revPBE run on MnP-type NiSi [Pnma], (001)-oriented surface, 8.3 Å slab (remark: doubtful: it includes the strain energy of another functional's geometry) finished: surface energy = 1.77 J/m²